DFT results

Task: estimate the HSE03 result for SrZnSn [P-6m2] (on the lattice of SrAgSn).
Answer: density of states within about 0.2 eV of the Fermi level 0.505 states/eV per atom

Task: estimate the HSE12s+SOC result for YLiGa [No. 12].
Answer: volume 21.0 Å³ per atom